Computed values

| compound | space group | theory | remark | mixing enthalpy with respect to I4/m Ag₅F₄Br and I4/m Na₅F₄Br [meV per atom] |
|---|---|---|---|---|
| Ag1 Br1 F4 Na4 | Cm, No. 8 | r2SCAN | doubtful: the cell and its end members may not have kept one structure | 4.971 |